First-principles data

PET-OMat-S (machine-learned potential) run on CaCrO4V (Imma) finished: Voigt–Reuss–Hill shear modulus = 31.49 GPa, VRH-averaged elastic modulus E = 88.24 GPa
PBEsol run on rock-salt GeSe (Fm-3m) finished: Voigt–Reuss–Hill shear modulus = 50.33 GPa, VRH-averaged elastic modulus E = 121.0 GPa, C11 = 190.8 GPa, C12 = 5.98 GPa, C44 = 32.70 GPa, Poisson's ratio (Hill) = 0.202